| crystal | system | method | remark | result |
|---|---|---|---|---|
| a-HfO2 with an OH site density of 6.7 sites/nm² | reaction O-H* + Hf(MeCp)2Me(OMe) → O-Hf(MeCp)2(OMe)* + CH4 (Hf(MeCp)2Me(OMe) = methoxo(methyl)bis(methylcyclopentadienyl)hafnium) at a full inhibitor layer of bis(dimethylamino)dimethylsilane (bound by SiMe2(NMe2)2 + H* → SiC4H12N* + C2H7N; 1.7 per nm²), less one molecule per cell,, 1.19 nm² cell | r²SCAN+rVV10 | a spectator ligand has slipped on or left its metal; one patch of a glass that a learned potential made | Bader charge of the reacting H atom at the transition state 0.49 e; Bader charge of the reacting Hf atom at the transition state 2.42 e; Bader charge of the reacting C atom at the transition state -0.49 e |
| a-SiO2 with an OH site density of 4.1 sites/nm² | reaction O-H* + AlMe2(OiPr) → O-AlMe2* + iPrOH (AlMe2(OiPr) = isopropoxodimethylaluminium) at a full inhibitor layer of acetic acid (bound by AcOH + OH* → C2H3O2* + H2O; 3.4 per nm²), less one molecule per cell,, 1.45 nm² cell | r²SCAN+rVV10 | one patch of a glass that a learned potential made; the slab has a lower form | Bader charge of the reacting H atom at the transition state 0.65 e; Bader charge of the reacting Al atom at the transition state 2.45 e |
| a-TiO2 with an OH site density of 4.1 sites/nm² | reaction OH* + Hacac → acac* + H2O (Hacac = acetylacetone (enol)), 1.46 nm² cell | r²SCAN+rVV10 | one patch of a glass that a learned potential made | Bader charge of the reacting H atom at the transition state 0.66 e |
| amorphous Si3N4 with 4.3 NH2 and 4.3 NH per nm² | reaction N-H* + MoO2Cl2 → N-MoO2Cl* + HCl at a full inhibitor layer of 1,2-ethanedithiol (bound by ethanedithiol + NH2* → C2H5S2* + NH3; 3.4 per nm²), less one molecule per cell,, 1.16 nm² cell | r²SCAN+rVV10 | an unconfirmed saddle; one patch of a glass that a learned potential made; the reference layer relaxed to a lower form; the slab has a lower form | Bader charge of the reacting H atom at the transition state 0.38 e; Bader charge of the reacting Mo atom at the transition state 2.53 e; Bader charge of the reacting Cl atom at the transition state -0.45 e |
| otherwise hydrogen-covered In0.25Ga0.75N(0001) surface | reaction NH2* + H* → NH3(g) (recombinative desorption) at two neighbouring top atoms (Ga-NH2 and Ga-H), H on three top atoms in four, 1.11 nm² cell | r²SCAN+rVV10 | one random arrangement of the alloy | Bader charge of the reacting H atom at the transition state 0.10 e; Bader charge of the reacting N atom at the transition state -1.20 e |
| hydroxylated monoclinic ZrO2(001) with 7.5×10¹⁴ cm⁻² bridging OH groups | reaction O-H* + AlEt3 → O-AlEt2* + C2H6 (first ligand exchange), 1.07 nm² cell | r²SCAN+rVV10 | - | Bader charge of the reacting H atom at the transition state 0.44 e; Bader charge of the reacting Al atom at the transition state 2.42 e; Bader charge of the reacting C atom at the transition state -0.54 e |
| hydroxylated (0001) surface of α-Al2O3 with a bridging OH density of 15.3 nm⁻² | reaction O-H* + ZnEt2 → O-ZnEt* + C2H6 (first ligand exchange), 1.37 nm² cell | r²SCAN+rVV10 | - | Bader charge of the reacting H atom at the transition state 0.38 e; Bader charge of the reacting Zn atom at the transition state 1.08 e; Bader charge of the reacting C atom at the transition state -0.34 e |
| bare MgO(100) | etch step *OH + *OH → *O + H2O(g) (H2O forming from OH and a neighbouring OH; once the site has reacted with 2 HCl), 1.41 nm² cell | r²SCAN+rVV10 | the saddle covers only a later part of the step; charges from the smooth valence density | Bader charge of the reacting H atom at the transition state 0.66 e |
| amorphous Ta2O5 with 4.7 OH per nm² | reaction C5H7O2* + H* → Hacac at a full inhibitor layer of acetylacetone (enol) (bound by Hacac + OH* → C5H7O2* + H2O; 3.1 per nm²), 1.27 nm² cell | r²SCAN+rVV10 | one patch of a glass that a learned potential made; other bonds change too; the slab has a lower form | Bader charge of the reacting H atom at the transition state 0.64 e |
| hydrogen-covered GaN(0001) | reaction Ga(CH3)3(g) + H* → Ga(CH3)2* + CH4(g) (exchange with a surface group; the molecule's C atom bonds to the surface group's H atom, and the rest of the molecule stays on the surface) at a surface Ga atom, H on three top atoms in four, 1.05 nm² cell | r²SCAN+rVV10 | other bonds change too | Bader charge of the reacting H atom at the transition state 0.11 e; Bader charge of the reacting C atom at the transition state -0.39 e |
| hydroxylated wurtzite ZnO(0001) surface with a bridging OH density of 5.6 nm⁻² | reaction O-H* + Sn(tBu)(NMe2)3 → O-Sn(tBu)(NMe2)2* + HNMe2 (first ligand exchange), 1.08 nm² cell | r²SCAN+rVV10 | the polar slab has an unscreened field | Bader charge of the reacting H atom at the transition state 0.55 e; Bader charge of the reacting Sn atom at the transition state 2.14 e; Bader charge of the reacting N atom at the transition state -1.20 e |
| AlN (10-10) surface, NH2:Al = 1:1 and H:N = 1:1 in the top layer, NH2 on Al and H on N | reaction N-H* + N-Hf(NH2)3* → (N)2Hf(NH2)2* + NH3 (condensation; following N-H* + HfCl4 → N-HfCl3* + HCl and then N-HfCl3* + NH3 → N-HfCl2(NH2)* + HCl and then N-HfCl2(NH2)* + NH3 → N-HfCl(NH2)2* + HCl and then N-HfCl(NH2)2* + NH3 → N-Hf(NH2)3* + HCl; the grafted Hf is bonded to one NH and one NH2 of the surface), 0.93 nm² cell | r²SCAN+rVV10 | - | Bader charge of the reacting H atom at the transition state 0.49 e; Bader charge of the reacting Hf atom at the transition state 2.53 e |
| TiN(111), with a full layer of O in the places of the next N, and H on one O in three | reaction O-H* + Si(nPr)(OMe)3 → O-Si(nPr)(OMe)2* + MeOH (Si(nPr)(OMe)3 = trimethoxy(propyl)silane), 0.93 nm² cell | r²SCAN+rVV10 | - | Bader charge of the reacting H atom at the transition state 0.66 e; Bader charge of the reacting Si atom at the transition state 3.22 e |
| clean (110) surface of tungsten | reaction C4H10O3P* + H2O → BuPO3H2 + OH* at a full inhibitor layer of butylphosphonic acid (bound by BuPO3H2 → PC4H10O3* + ½ H2; 5.4 per nm²), 1.48 nm² cell | r²SCAN+rVV10 | - | Bader charge of the reacting H atom at the transition state 0.65 e |
| bare Mo(110) | reaction MoCp2H2 → MoH(C5H5)2* + H* (MoCp2H2 = bis(cyclopentadienyl)dihydridomolybdenum) at a full inhibitor layer of acetic acid (bound by AcOH → C2H3O* + O* + ½ H2; 3.9 per nm²), less one molecule per cell,, 1.54 nm² cell | r²SCAN+rVV10 | an unconfirmed saddle; the inhibitors move aside, over an unknown barrier | Bader charge of the reacting H atom at the transition state -0.36 e |
| amorphous MoO3 with 4.1 OH/nm² (model of the native oxide on Mo) | reaction O-H* + HfCp(OMe)3 → O-Hf(OMe)3* + CpH (HfCp(OMe)3 = (cyclopentadienyl)trimethoxohafnium), 1.46 nm² cell | r²SCAN+rVV10 | one patch of a glass that a learned potential made | Bader charge of the reacting H atom at the transition state 0.41 e; Bader charge of the reacting Hf atom at the transition state 2.66 e |
| model native oxide of W: a-WO3, 4.1 OH nm⁻² | reaction O-H* + RuO4 → O-RuO3(OH)*, 1.46 nm² cell | r²SCAN+rVV10 | one patch of a glass that a learned potential made | Bader charge of the reacting H atom at the transition state 0.66 e; Bader charge of the reacting Ru atom at the transition state 2.43 e |
| hydroxylated β-Ga2O3(010) with 5.8 terminal and 5.8 bridging OH/nm² | reaction O-H* + InMe2(dmp) → O-InMe(dmp)* + CH4 (first ligand exchange; dmp = 3-dimethylaminopropyl), 1.37 nm² cell | r²SCAN+rVV10 | - | Bader charge of the reacting H atom at the transition state 0.53 e; Bader charge of the reacting In atom at the transition state 1.39 e; Bader charge of the reacting C atom at the transition state -0.46 e |